orthorhombic Mo₃TaTi₂ in Cmmm; WC; average DOS within approximately ±0.2 eV of the Fermi level 1.079 states/eV per atom
orthorhombic MoWSi₄(110) slab in Cmme, 3.9 Å thick; GGA-PBEsol; average DOS within approximately ±0.2 eV of the Fermi level 0.627 states/eV per atom
trigonal ScInN₂(11-20) slab in P3m1, 5.3 Å thick; GGA-PBEsol; valence band maximum below the vacuum level 4.48 eV
InGa2PAs2 in P3m1, (11-20) surface, 6.2 Å film; PBE0; calculated VBM–CBM gap 1.71 eV
CuPt-ordered Ga₂PAs(11-20) slab, 6.0 Å thick; HSE06@PBE; valence band maximum below the vacuum level 5.58 eV
columbite titanium dioxide; GGA-PBEsol (remark: doubtful: it includes the strain energy of another functional's geometry); formation energy from the elements -3.14 eV/atom [experimental value: TiO2 (rutile, P42/mnm): formation enthalpy = -944 kJ/mol (298 K)]
rhombohedral GaInSe₂ in R3m, ε_biaxial = +2%, strain plane (0001) in the ordered-cell basis; PBE+D4; calculated occupied-unoccupied gap 0.083 eV
Fe2P-type Pt₂Ge; PET-OMAD-S (machine-learned potential); formation energy from the elements -0.38 eV/atom
Rh2S3, (0001) film, about 8 Å thick, with Al for the outermost Rh; HSE06@PBE; calculated lowest direct band-gap energy E_dir 2.210 eV
tetragonal Ru₂NbTa(110) slab in P4/mmm, 4.3 Å thick; r²SCAN; surface formation energy 2.49 J m⁻²
trigonal CdMg₂Cl₆ in P-31m; vdW-DF-C09; calculated VBM–CBM gap 4.27 eV
hawleyite (cadmium sulfide), neutral Cd vacancy defect (v(Cd)), sulfur-rich, 32 atoms/cell; SevenNet-l3i5 (machine-learned potential); energy of formation 1.88 eV
MgZn4CdO6 in P3m1; AM05; effective mass of electrons 0.16 m₀
orthorhombic GeSi₃O₈ in Cmmm, neutral O self-interstitial (Oᵢ), relative to the pure elements, supercell of 24 atoms; AM05 (remark: doubtful: it includes the strain energy of another functional's geometry); energy of formation 4.20 eV
orthorhombic La₂TeSO₂ in Aem2; MACE-MPA-0 (machine-learned potential); bulk modulus B 83 GPa
B4 magnesium oxide; GGA-PBEsol; unit-cell edge length a 3.302 Å; unit cell dimension c 5.026 Å